Task: estimate the BLYP result for calcite-type cobaltous carbonate (remark: in its own antiferromagnetic order).
Answer: total magnetic moment per atom 0.0 μ_B/atom

Task: estimate the RPBE result for 1T-platinum disulphide (space group P-3m1) (remark: it relaxed far from the starting structure).
Answer: heat of formation -0.3 eV per atom
In the lab, it shows a formation enthalpy of -108.8 kJ/mol.